Simulation summary

Crystal & Symmetry & Theory & Enthalpy of formation [eV/atom] \\
\hline
BiSc3O7 & Cmcm & r2SCAN meta-GGA & -2.84 \\